Calculated properties

## amorphous SiO2 with 4.1 × 10¹⁴ F atoms/cm², etch step (*O)2SiF2 + HCl(g) → (*O)SiClF2 + *OH (HCl breaking the Si-O back bond; once the site has reacted with 1 HF), cleavage of the 1.60 Å bond of the Si initially coordinated by F at 1.56 and 1.57 Å and O at 1.60 and 1.60 Å, cell area 1.45 nm²
HSE06-D3(BJ)//r²SCAN+rVV10 results
remark: not checked against measurements; one patch of a glass that a learned potential made; one site of one small amorphous model; the surface is metastable, as it has a lower form
reactant adsorption energy (negative if bound): -0.26 eV
product energy relative to the separated reactants: 0.15 eV
reaction energy ΔE at the best site identified (product minus isolated reactants): -0.15 eV